Computed values

With SCAN, we obtain for neutral Sn(Pb) (site 1 of 2) in orthorhombic Pb3 S4 Sn1 (space group Pmn21) (pure-element reservoirs, 32-atom supercell) (remark: doubtful: it includes the strain energy of another functional's geometry) an E_f of 0.44 eV.
Calculations on neutral V(In) (site 3 of 5) in tetragonal Al1 Ba2 In7 (space group P-4m2) (pure-element reservoirs, 30-atom supercell) with PBEsol yield an E_f of 0.54 eV.
With r2SCAN, we obtain for neutral O(i) in trigonal Co1 Ir1 O6 Pb1 (space group P312) (pure-element reservoirs, 27-atom supercell) an E_f of 1.22 eV.
Calculations on neutral V(Rh) (4-fold site) in tetragonal Au1 Ga4 La2 Rh3 (space group P-4m2) (pure-element reservoirs, 30-atom supercell) with rMS-RPBEl (remark: doubtful: it includes the strain energy of another functional's geometry) yield an E_f of 1.04 eV.
With AM05, we obtain for neutral V(Ru) (next to 6 Al and 2 Ga) in orthorhombic Al2 Ga1 Ru3 (space group Cmmm) (pure-element reservoirs, 24-atom supercell) (remark: doubtful: it includes the strain energy of another functional's geometry) an E_f of 1.66 eV.
Calculations on neutral Zn(Mg) (next to 3 Ir, 1 Mg and 12 Zn) in trigonal Ir1 Mg3 Zn8 (space group P3m1) (pure-element reservoirs, 36-atom supercell) with PBEsol yield an E_f of 0.87 eV.
With HSE06, we obtain for neutral P(i) in rhombohedral P2 Y1 Zr1 (space group R-3m) (pure-element reservoirs, 28-atom supercell) (remark: doubtful: it includes the strain energy of another functional's geometry) an E_f of 3.49 eV.
Calculations on a neutral S vacancy in Tl3TaS3Se (space group R3m) (32-atom cell, from the pure elements) with r2SCAN yield an E_f of 4.25 eV.
With TM, we obtain for neutral Te(i) in trigonal Cl1 Sb1 Te1 (space group P3m1) (pure-element reservoirs, 27-atom supercell) (remark: doubtful: it includes the strain energy of another functional's geometry) an E_f of 1.45 eV.
Calculations on neutral V(Mg) (next to 3 Ir, 7 Mg and 4 Pd) in trigonal Ir1 Mg6 Pd2 (space group P-3m1) (pure-element reservoirs, 36-atom supercell) with PBEsol (remark: doubtful) yield an E_f of 0.05 eV.
With r²SCAN+rVV10, we obtain for neutral V(N) (next to 1 Ti and 5 Zr) in tetragonal N4 Ti1 Zr3 (space group I4/mmm) (pure-element reservoirs, 32-atom supercell) an E_f of 3.71 eV.
Calculations on a neutral C interstitial in Hf4Mn (space group I4/m) (25-atom cell, Hf-rich) with WC (remark: doubtful: it includes the strain energy of another functional's geometry) yield an E_f of -1.75 eV.
Calculations on neutral V(Ta) in orthorhombic Al4 Co2 Ta1 Ti1 (space group Pmm2) (pure-element reservoirs, 32-atom supercell) with MACE-MPA-0 (machine-learned potential) yield an E_f of 0.90 eV.
With vdW-DF3-opt2, we obtain for a neutral Cd-on-Te antisite (site 1 of 2) in Cd5S3Te2 (space group Cm) (30-atom cell, from the pure elements) (remark: doubtful: it includes the strain energy of another functional's geometry) an E_f of 2.43 eV.
Calculations on neutral V(Hf) (site 3 of 3) in tetragonal Hf3 Mg1 Pd4 (space group P4/mmm) (pure-element reservoirs, 32-atom supercell) with LDA (remark: doubtful: it includes the strain energy of another functional's geometry) yield an E_f of 2.13 eV.
Calculations on neutral Y(i) in rhombohedral Ge3 P1 S4 Y8 (space group R-3m) (pure-element reservoirs, 32-atom supercell) with PET-OMat-S (machine-learned potential) yield an E_f of 4.05 eV.
Calculations on neutral V(Ta) (site 1 of 3) in monoclinic As3 Mo1 P1 Ta3 (space group Cm) (pure-element reservoirs, 24-atom supercell) with PET-OMat-S (machine-learned potential) yield an E_f of 2.15 eV.
With r2SCAN, we obtain for a neutral Si vacancy (site 9 of 9) in Ge3Si13 (space group Pmm2) (32-atom cell, Ge-rich) (remark: doubtful: it includes the strain energy of another functional's geometry) an E_f of 3.42 eV.
With HSE06, we obtain for neutral Au(Pd) in tetragonal Au1 In4 Pd1 (space group P4/mmm) (pure-element reservoirs, 24-atom supercell) (remark: doubtful: it includes the strain energy of another functional's geometry) an E_f of 0.89 eV.
Calculations on a neutral P-on-As antisite in Ba3As2P (space group P-62m) (36-atom cell, from the pure elements) with r²SCAN+D4 yield an E_f of 0.18 eV.
Calculations on a neutral Sb vacancy in In3SbSe2 (space group I4/mmm) (30-atom cell, from the pure elements) with LDA (remark: doubtful: it includes the strain energy of another functional's geometry) yield an E_f of 1.29 eV.
With r2SCAN, we obtain for neutral V(B) in trigonal B1 La1 Pd1 Pt3 (space group P-31m) (pure-element reservoirs, 36-atom supercell) an E_f of 0.57 eV.
With r²SCAN+rVV10, we obtain for neutral V(Ag) in rhombohedral Ag3 K3 Sb2 (space group R-3m) (pure-element reservoirs, 32-atom supercell) an E_f of 1.06 eV.
Calculations on neutral V(O) (site 2 of 3) in monoclinic Bi2 O5 Sr2 (space group P21/c) (pure-element reservoirs, 36-atom supercell) with SevenNet-0+D3(BJ) (machine-learned potential) yield an E_f of 3.36 eV.